Simulation summary

HSE06 gives AgAu3Ge [C2/c, No. 15] a density of states within about 0.2 eV of the Fermi level of 0.243 states/eV per atom.

WC gives CoNi5 [C2/m, No. 12] a density of states within about 0.2 eV of the Fermi level of 1.287 states/eV per atom, a spin polarisation near the Fermi level of -74.99 % and a largest spin moment on one atom of 1.736 μB.

PBEsol gives UCo4Pb [F-43m, No. 216] a density of states within about 0.2 eV of the Fermi level of 1.169 states/eV per atom.

PBEsol predicts that TiMnIrPd [P4_2/mmc, No. 131] has a density of states within about 0.2 eV of the Fermi level of 0.927 states/eV per atom, a spin polarisation near the Fermi level of -14.08 %, a shear modulus (Hill average) of 95.49 GPa, a Young's modulus (Hill average) of 243.4 GPa, an elastic constant C11 of 244.2 GPa and an elastic constant C12 of 101.6 GPa.

HSE06 predicts that La2CuN3 [Immm, No. 71] (biaxial ε∥ = +2.4%, (100) plane) has a density of states within about 0.2 eV of the Fermi level of 0.307 states/eV per atom, a spin polarisation near the Fermi level of -54.09 %, a largest spin moment on one atom of 0.085 μB and a mean in-plane stress, positive in tension of 7.112 GPa.

MS-B86bl gives Fe6Co [R-3m, No. 166] (at 1.5 GPa) a density of states within about 0.2 eV of the Fermi level of 0.739 states/eV per atom, a spin polarisation near the Fermi level of 35.72 % and a largest spin moment on one atom of 2.535 μB.

LDA gives SbSe [Imm2, No. 44] a density of states within about 0.2 eV of the Fermi level of 0.070 states/eV per atom.

PBEsol predicts that zinc-blende niobium mononitride [F-43m, No. 216] (at 1.5 GPa) has a density of states within about 0.2 eV of the Fermi level of 0.671 states/eV per atom, a mean Fermi velocity of 3.908 10⁵ m/s and an enthalpy relative to the P63/mmc structure of 335.3 meV/atom.

r2SCAN predicts that cubic vanadium mononitride (at 16 GPa) has a density of states within about 0.2 eV of the Fermi level of 0.755 states/eV per atom and a mean Fermi velocity of 4.725 10⁵ m/s.

r2SCAN gives NiAuAgIn [F-43m, No. 216] a density of states within about 0.2 eV of the Fermi level of 0.415 states/eV per atom and a mean Fermi velocity of 8.829 10⁵ m/s.

r2SCAN gives BaLaFeNbO6 [Cm, No. 8] a density of states within about 0.2 eV of the Fermi level of 0.320 states/eV per atom, a spin polarisation near the Fermi level of -100 % and a largest spin moment on one atom of 3.737 μB.

MN15-L gives LaPtPb2 [P4/nmm, No. 129] a density of states within about 0.2 eV of the Fermi level of 0.381 states/eV per atom.